Calculated properties

## W adatom on freestanding monolayer 2H-WSe2 under 4% biaxial tensile strain
r²SCAN+rVV10 results
most stable charge with Fermi level in mid gap: 0.00 e